First-principles data

monoclinic ZrO2 (P21/c), Al on Zr's site next to interstitial F, charge -1, spin 1/2, about C1 symmetry, nucleus: Al with 5 O at 1.83 to 2.14 Å, part of the defect, 3.62 Å from the atom with the most spin; DD-PBE0 on HSE06 geometries (remark: this charge is never the stable one; the isotropic part lacks core polarization); isotropic ²⁷Al hyperfine coupling a -0.21 MHz; axial ²⁷Al hyperfine coupling b (A∥ = a + 2b) 0.31 MHz